At the r2SCAN+U+rVV10 level, sarcopside-type nickel phosphate shows a G of 67 GPa and a modulus of elasticity of 167 GPa. At the r2SCAN meta-GGA level, Ta<sub>2</sub>TeS<sub>2</sub> [P2<sub>1</sub>/m] shows an enthalpy of formation of -0.9 eV/atom.